Relaxed structures from a DFT study of Sc on Si's site at the Si core of the 30° Shockley partial in SiC (F-43m)

They can include metastable forms and reference structures, such as a clean host or a free molecule. Learned potentials proposed many of the starting structures, and made any amorphous part.

The defect in the dipole's cell (C288ScSi287, charge +1), relaxed in r2SCAN:
576
Lattice="16.4965 -15.1155 0.7512 15.6266 15.1155 -0.6638 0 0 12.3218" pbc="T T T"
C 9.61 7.228 -0.281
Si 20.337 5.352 -0.157
C 20.323 7.226 -0.168
Si 11.406 7.856 -0.196
Si 22.092 7.862 -0.226
C 11.427 9.751 -0.181
Si 13.274 2.824 -0.091
Si 18.612 2.832 -0.069
C 13.226 4.708 -0.143
C 18.574 4.713 -0.118
Si 15.004 5.338 -0.12
C 14.989 7.223 -0.134
Si 16.767 7.852 -0.127
C 16.774 9.737 -0.105
Si 13.22 10.375 -0.115
Si 18.55 10.363 -0.123
C 18.574 12.247 -0.073
Si 11.669 0.301 0.041
Si 16.935 0.31 0.036
C 16.855 2.195 -0.049
C 13.272 12.27 -0.047
Si 15.068 12.896 -0.026
C 9.977 -0.363 0.115
Si 9.989 -2.25 0.229
Si 20.603 -2.204 0.174
C 24.06 -2.856 0.251
Si 8.254 -4.813 0.366
Si 24.258 -4.707 0.354
C 8.275 -2.994 0.36
C 6.465 -5.393 0.453
Si 4.709 -2.234 0.547
Sc 26.058 -2.182 0.678
C 4.737 -0.338 0.656
Si 3.05 0.318 0.74
C 31.677 -0.32 0.834
Si 29.925 0.321 0.892
C 3.239 2.209 0.911
C 26.335 -0.082 0.992
Si 5.061 2.819 0.972
C 5.099 4.712 1.055
Si 26.527 2.911 1.151
C 26.545 4.778 1.174
Si 6.907 5.318 1.186
Si 8.712 7.88 1.228
C 7.37 -0.502 1.258
C 8.787 2.145 1.315
C 24.734 2.389 1.281
C 10.527 4.701 1.325
Si 22.991 5.4 1.3
C 22.984 7.261 1.299
Si 10.567 2.809 1.383
Si 21.261 2.854 1.423
C 15.906 4.71 1.429
C 21.236 4.732 1.376
Si 12.316 5.333 1.378
Si 17.677 5.341 1.422
C 12.308 7.222 1.359
C 17.66 7.223 1.409
Si 14.093 7.853 1.402
Si 19.432 7.853 1.383
C 14.11 9.744 1.426
C 19.433 9.731 1.4
Si 15.895 10.371 1.445
C 23.094 -0.303 1.521
C 14.184 2.194 1.474
C 19.514 2.204 1.478
Si 15.951 2.826 1.478
C 15.942 12.262 1.504
Si 17.726 12.894 1.493
C 12.528 -0.325 1.62
C 17.843 -0.32 1.593
Si 9.003 0.27 1.57
Si 14.282 0.31 1.585
Si 19.59 0.319 1.571
Si 24.73 0.572 1.609
C 14.399 -12.895 1.689
Si 16.188 -12.27 1.669
C 16.231 -10.38 1.729
Si 18.019 -9.756 1.74
Si 16.216 -4.72 1.738
C 16.167 -2.835 1.689
Si 12.609 -2.208 1.706
Si 17.932 -2.207 1.686
Si 23.276 -2.183 1.748
Si 12.695 -9.725 1.782
C 18.027 -7.866 1.763
C 12.69 -7.849 1.798
Si 14.466 -7.226 1.765
Si 19.815 -7.245 1.796
C 19.797 -5.353 1.778
C 14.443 -5.345 1.752
Si 10.888 -4.73 1.816
Si 21.582 -4.725 1.82
C 10.856 -2.85 1.78
C 21.507 -2.828 1.77
Si 7.361 -2.302 1.84
C 23.417 -7.887 1.912
Si 9.136 -7.239 1.899
C 9.125 -5.375 1.91
C 25.223 -5.312 1.941
Si 5.577 -4.762 2.009
C 5.593 -2.892 2.036
Si 27.054 -4.718 2.117
Si 5.799 0.274 2.113
C 27.199 -2.874 2.329
Si 28.918 -2.222 2.288
C 2.192 -0.326 2.272
Si 0.447 0.317 2.32
C 29.04 -0.309 2.417
Si 27.322 0.379 2.505
C 5.991 2.153 2.503
C 27.396 2.27 2.667
Si 25.663 5.402 2.738
Si 7.818 2.744 2.778
Si 23.883 2.974 2.846
C 7.815 4.663 2.763
C 23.876 4.818 2.831
Si 9.608 5.321 2.836
C 9.61 7.229 2.799
C 13.222 4.704 2.937
Si 20.34 5.356 2.922
C 14.99 7.223 2.946
C 20.326 7.233 2.913
Si 11.412 7.843 2.89
Si 22.094 7.873 2.857
C 11.437 9.726 2.915
C 11.485 2.183 2.966
C 16.859 2.197 3.032
C 22.165 2.231 2.961
Si 13.267 2.818 2.991
Si 18.616 2.834 3.011
C 18.577 4.716 2.963
Si 15.003 5.336 2.96
Si 16.77 7.853 2.953
C 16.781 9.741 2.975
Si 13.229 10.37 2.974
Si 18.561 10.369 2.958
C 18.606 12.26 3.006
C 15.196 -0.32 3.133
C 20.492 -0.308 3.138
Si 11.586 0.303 3.133
Si 16.947 0.313 3.119
Si 22.225 0.34 3.067
C 13.311 12.265 3.06
Si 15.084 12.895 3.07
C 17.062 -12.902 3.197
Si 18.86 -12.274 3.209
C 13.511 -2.838 3.246
Si 15.27 -2.205 3.218
C 9.793 -0.342 3.215
Si 13.543 -12.243 3.256
C 13.575 -10.36 3.304
C 18.907 -10.383 3.281
Si 20.705 -9.763 3.335
Si 15.354 -9.74 3.28
C 15.356 -7.855 3.301
Si 17.137 -7.232 3.3
C 11.786 -5.352 3.342
C 17.117 -5.345 3.287
Si 13.552 -4.719 3.293
Si 18.896 -4.721 3.302
C 18.841 -2.832 3.254
Si 9.945 -2.217 3.313
Si 20.609 -2.2 3.269
C 10.033 -7.856 3.413
C 20.722 -7.865 3.35
Si 11.804 -7.226 3.351
Si 22.519 -7.24 3.423
C 22.523 -5.326 3.387
Si 24.325 -4.674 3.445
C 24.348 -2.738 3.374
C 6.458 -5.372 3.536
Si 8.218 -4.73 3.454
C 8.181 -2.816 3.452
Si 4.771 -2.243 3.623
Si 26.232 -2.191 3.728
C 4.949 -0.349 3.713
Si 3.149 0.304 3.804
C 31.671 -0.321 3.927
C 26.434 -0.3 4.032
Si 29.931 0.325 3.975
Si 24.791 0.541 3.983
C 3.263 2.199 3.985
Si 5.076 2.81 4.045
C 5.106 4.709 4.128
Si 26.553 2.93 4.226
C 26.553 4.79 4.258
Si 6.909 5.318 4.262
Si 8.712 7.872 4.311
C 8.752 2.126 4.415
C 24.792 2.36 4.358
C 10.52 4.691 4.407
Si 22.991 5.404 4.384
C 12.309 7.212 4.443
C 22.984 7.263 4.384
Si 10.553 2.795 4.47
Si 21.263 2.858 4.496
C 15.906 4.709 4.509
C 21.236 4.735 4.457
Si 12.314 5.323 4.461
Si 17.677 5.341 4.501
C 17.66 7.222 4.49
Si 14.095 7.846 4.484
Si 19.431 7.852 4.464
C 14.115 9.737 4.51
C 19.431 9.729 4.484
Si 15.9 10.368 4.527
C 23.216 -0.265 4.638
Si 14.285 0.309 4.647
C 14.185 2.193 4.551
C 19.517 2.207 4.56
Si 15.952 2.826 4.557
C 15.955 12.259 4.589
Si 17.735 12.895 4.571
C 12.535 -0.327 4.668
C 17.85 -0.316 4.682
Si 19.599 0.325 4.656
C 14.407 -12.894 4.772
Si 16.192 -12.265 4.75
C 16.234 -10.375 4.81
Si 18.022 -9.749 4.821
C 18.034 -7.858 4.843
Si 14.469 -7.224 4.847
C 14.446 -5.342 4.835
Si 16.219 -4.717 4.82
C 10.856 -2.855 4.835
C 16.17 -2.831 4.773
C 21.58 -2.806 4.835
Si 12.609 -2.21 4.773
Si 17.936 -2.204 4.77
Si 8.93 0.262 4.822
Si 12.702 -9.72 4.861
C 12.694 -7.845 4.881
Si 19.824 -7.235 4.877
C 19.816 -5.339 4.857
Si 10.889 -4.732 4.883
Si 21.607 -4.708 4.899
Si 23.375 -2.151 4.852
C 23.418 -7.885 4.991
Si 9.137 -7.24 4.961
C 9.126 -5.378 4.956
C 25.223 -5.327 5.03
Si 5.575 -4.767 5.103
Si 7.339 -2.295 5.102
Si 27.036 -4.737 5.183
C 5.581 -2.901 5.15
C 27.078 -2.838 5.287
Si 28.902 -2.218 5.345
C 2.207 -0.323 5.322
Si 0.457 0.317 5.382
Si 5.723 0.291 5.366
C 29.032 -0.315 5.505
Si 27.307 0.349 5.555
C 5.958 2.178 5.601
C 7.342 -0.489 5.682
C 27.395 2.238 5.729
C 7.809 4.671 5.844
Si 25.663 5.405 5.814
Si 7.799 2.759 5.869
Si 23.895 2.932 5.892
C 23.887 4.785 5.906
Si 9.607 5.319 5.918
C 9.61 7.227 5.88
Si 22.091 7.863 5.94
C 11.501 2.184 6.044
C 22.17 2.24 6.038
C 13.227 4.703 6.017
C 18.574 4.715 6.044
Si 15.004 5.335 6.04
Si 20.337 5.354 6.003
C 14.992 7.22 6.028
C 20.323 7.228 5.994
Si 11.409 7.845 5.966
Si 16.769 7.85 6.034
C 11.429 9.742 5.983
Si 13.226 10.365 6.05
Si 18.553 10.363 6.039
Si 22.263 0.37 6.125
C 16.856 2.198 6.112
Si 13.274 2.822 6.07
Si 18.613 2.835 6.09
C 16.778 9.734 6.057
C 18.58 12.246 6.091
C 13.276 12.261 6.124
Si 15.078 12.894 6.143
C 15.179 -0.319 6.214
C 20.534 -0.305 6.216
Si 11.668 0.3 6.202
Si 16.938 0.314 6.2
C 17.068 -12.903 6.274
Si 13.549 -12.255 6.332
Si 18.866 -12.275 6.286
C 13.499 -2.834 6.326
C 18.864 -2.826 6.326
Si 15.261 -2.203 6.297
Si 20.643 -2.198 6.339
C 9.976 -0.363 6.276
C 13.573 -10.369 6.384
C 18.909 -10.383 6.356
Si 20.707 -9.768 6.412
Si 15.355 -9.743 6.36
C 15.358 -7.857 6.381
C 20.723 -7.868 6.43
Si 11.8 -7.222 6.431
Si 17.14 -7.231 6.38
C 11.776 -5.346 6.423
C 17.124 -5.343 6.366
Si 13.546 -4.716 6.374
Si 18.905 -4.718 6.38
Si 9.989 -2.25 6.39
C 10.024 -7.845 6.494
Si 22.518 -7.245 6.505
C 22.521 -5.333 6.471
Si 8.253 -4.812 6.529
Si 24.318 -4.694 6.535
C 8.275 -2.993 6.522
C 24.325 -2.758 6.48
C 6.465 -5.391 6.618
Si 4.713 -2.234 6.71
Si 26.163 -2.212 6.782
C 4.739 -0.338 6.819
Si 3.052 0.319 6.904
C 26.329 -0.302 7.041
C 31.682 -0.322 7.006
Si 29.933 0.32 7.053
C 3.24 2.21 7.073
Si 5.061 2.819 7.133
C 5.099 4.712 7.216
Si 26.559 2.911 7.287
C 26.548 4.77 7.329
Si 6.905 5.315 7.347
C 7.37 -0.502 7.42
Si 24.769 0.515 7.366
C 24.782 2.311 7.431
Si 8.709 7.863 7.395
C 8.787 2.144 7.476
Si 10.566 2.807 7.543
C 10.527 4.698 7.485
C 21.236 4.732 7.537
Si 12.317 5.326 7.538
Si 22.994 5.388 7.46
C 12.31 7.212 7.516
C 22.986 7.251 7.465
Si 19.431 7.853 7.544
C 14.182 2.193 7.635
C 19.517 2.206 7.636
Si 15.95 2.826 7.638
Si 21.26 2.859 7.576
C 15.905 4.709 7.59
Si 17.675 5.342 7.583
C 17.66 7.223 7.571
Si 14.095 7.846 7.563
C 14.112 9.737 7.587
C 19.434 9.731 7.562
Si 15.898 10.367 7.606
Si 9.002 0.269 7.731
Si 14.28 0.31 7.745
Si 19.605 0.324 7.73
C 15.946 12.258 7.666
Si 17.729 12.893 7.656
Si 16.194 -12.27 7.831
C 16.169 -2.833 7.845
Si 17.936 -2.205 7.84
C 12.526 -0.325 7.78
C 17.854 -0.317 7.752
C 23.204 -0.284 7.758
C 14.406 -12.9 7.853
C 16.233 -10.38 7.891
Si 18.022 -9.754 7.901
Si 12.699 -9.728 7.938
C 18.032 -7.862 7.924
Si 14.467 -7.227 7.925
C 14.444 -5.345 7.912
C 19.811 -5.344 7.938
Si 16.217 -4.718 7.896
C 10.855 -2.851 7.941
C 21.568 -2.813 7.918
Si 12.608 -2.208 7.866
C 12.69 -7.853 7.957
Si 19.821 -7.24 7.958
Si 10.887 -4.731 7.977
Si 21.6 -4.717 7.984
Si 7.362 -2.302 8.002
Si 23.361 -2.192 7.962
C 23.415 -7.889 8.075
Si 9.136 -7.241 8.06
C 9.124 -5.377 8.072
C 25.217 -5.337 8.113
Si 5.577 -4.761 8.172
C 5.594 -2.892 8.199
Si 27.028 -4.742 8.259
C 27.054 -2.833 8.315
Si 5.8 0.274 8.275
Si 28.881 -2.227 8.418
C 2.191 -0.327 8.437
Si 0.445 0.315 8.486
C 28.994 -0.32 8.568
Si 27.276 0.356 8.647
C 5.99 2.152 8.664
C 27.379 2.237 8.806
Si 7.818 2.742 8.939
C 7.814 4.659 8.923
Si 25.665 5.39 8.893
Si 23.873 2.919 8.998
C 23.889 4.768 8.982
Si 9.607 5.314 8.997
C 9.608 7.219 8.961
Si 11.408 7.838 9.039
Si 22.093 7.871 9.017
C 11.428 9.72 9.047
C 11.484 2.183 9.127
C 22.155 2.23 9.12
C 13.222 4.704 9.099
C 18.575 4.715 9.123
Si 15.002 5.335 9.122
Si 20.337 5.356 9.083
C 14.99 7.222 9.108
C 20.324 7.231 9.074
Si 16.769 7.852 9.115
C 16.781 9.739 9.137
Si 13.219 10.365 9.125
Si 18.561 10.368 9.119
Si 22.231 0.362 9.244
C 16.857 2.197 9.19
Si 13.266 2.818 9.153
Si 18.613 2.834 9.17
C 13.28 12.263 9.189
C 18.606 12.258 9.168
Si 15.067 12.892 9.216
C 15.194 -0.321 9.29
C 20.51 -0.312 9.293
Si 11.585 0.302 9.294
Si 16.944 0.312 9.275
C 17.062 -12.905 9.36
Si 13.544 -12.257 9.412
Si 18.86 -12.276 9.372
C 18.905 -10.386 9.442
Si 15.351 -9.746 9.441
C 17.114 -5.348 9.445
C 13.509 -2.84 9.405
C 18.837 -2.833 9.397
Si 15.268 -2.206 9.375
Si 20.605 -2.208 9.412
C 9.792 -0.343 9.376
C 13.566 -10.372 9.464
Si 20.702 -9.768 9.497
C 15.352 -7.86 9.461
C 20.717 -7.871 9.512
Si 11.802 -7.231 9.51
Si 17.134 -7.236 9.46
C 11.784 -5.357 9.501
Si 13.55 -4.722 9.453
Si 18.893 -4.724 9.459
Si 9.945 -2.218 9.475
C 10.03 -7.867 9.571
Si 22.512 -7.251 9.588
C 22.51 -5.34 9.553
Si 8.218 -4.732 9.615
Si 24.308 -4.705 9.621
C 8.181 -2.817 9.614
C 24.302 -2.774 9.563
C 6.457 -5.374 9.697
Si 4.772 -2.242 9.785
Si 26.157 -2.238 9.86
C 4.949 -0.35 9.875
Si 3.149 0.302 9.966
C 26.295 -0.308 10.129
C 31.646 -0.323 10.082
Si 29.901 0.321 10.139
C 3.262 2.196 10.146
Si 5.075 2.806 10.206
C 5.103 4.703 10.289
Si 26.548 2.916 10.38
C 26.542 4.773 10.412
Si 6.906 5.311 10.423
Si 24.745 0.504 10.531
C 24.771 2.306 10.527
Si 22.99 5.392 10.538
C 22.985 7.253 10.535
Si 8.706 7.863 10.473
C 8.752 2.125 10.576
Si 10.553 2.795 10.631
C 10.519 4.69 10.569
C 21.233 4.732 10.614
Si 12.312 5.327 10.621
C 12.304 7.218 10.6
Si 14.092 7.85 10.643
Si 19.43 7.852 10.625
C 19.43 9.728 10.645
C 14.185 2.193 10.713
C 19.509 2.204 10.716
Si 15.951 2.825 10.717
Si 21.251 2.857 10.665
C 15.906 4.709 10.67
Si 17.676 5.341 10.663
C 17.659 7.222 10.651
C 14.108 9.741 10.666
Si 15.894 10.369 10.684
C 15.941 12.26 10.739
Si 17.726 12.895 10.727
C 12.534 -0.328 10.828
C 17.84 -0.321 10.831
C 23.163 -0.299 10.828
Si 14.284 0.308 10.807
Si 19.587 0.32 10.814
C 14.395 -12.899 10.932
Si 16.186 -12.27 10.911
C 16.165 -2.836 10.929
Si 12.609 -2.212 10.933
Si 17.93 -2.208 10.923
C 16.227 -10.381 10.971
Si 18.015 -9.755 10.982
Si 12.696 -9.728 11.023
C 12.688 -7.853 11.04
C 18.024 -7.866 11.004
Si 14.465 -7.229 11.007
Si 19.812 -7.247 11.039
C 19.794 -5.354 11.017
C 14.442 -5.347 10.995
Si 10.888 -4.735 11.044
Si 16.214 -4.721 10.979
C 10.856 -2.857 10.996
C 21.502 -2.824 10.969
Si 23.282 -2.219 11.026
Si 8.93 0.262 10.983
Si 9.136 -7.246 11.12
C 9.126 -5.383 11.116
Si 21.577 -4.726 11.062
C 23.412 -7.897 11.153
C 25.211 -5.345 11.191
Si 5.574 -4.767 11.263
Si 27.032 -4.742 11.322
C 5.58 -2.901 11.311
C 27.121 -2.895 11.289
Si 7.339 -2.295 11.263
Si 28.865 -2.233 11.487
C 2.2 -0.324 11.479
Si 0.448 0.314 11.538
Si 5.723 0.291 11.527
C 28.978 -0.315 11.654
C 7.343 -0.49 11.842
Si 27.264 0.393 11.79
C 5.958 2.176 11.762
C 27.385 2.27 11.883
Si 7.799 2.758 12.03
C 7.809 4.67 12.006
Si 25.658 5.399 11.98
Si 23.863 2.936 12.095
C 23.878 4.789 12.056
Si 9.606 5.322 12.08
C 11.502 2.184 12.205
C 22.146 2.227 12.196
Si 22.216 0.347 12.324
C 17.062 -12.906 12.433
Si 18.861 -12.28 12.445
C 15.177 -0.321 12.373
C 20.486 -0.311 12.363
Si 13.541 -12.246 12.494
C 13.569 -10.365 12.546
C 18.903 -10.391 12.517
Si 15.351 -9.743 12.523
C 15.353 -7.859 12.542
Si 17.133 -7.236 12.542
C 17.113 -5.349 12.527
Si 13.545 -4.718 12.535
Si 18.891 -4.726 12.542
C 13.499 -2.835 12.487
C 18.837 -2.837 12.486
Si 15.262 -2.206 12.457
Si 20.699 -9.778 12.573
C 20.708 -7.886 12.591
Si 11.798 -7.225 12.593
C 22.479 -5.377 12.63
C 11.775 -5.348 12.583
C 10.022 -7.849 12.653
Si 22.499 -7.266 12.665
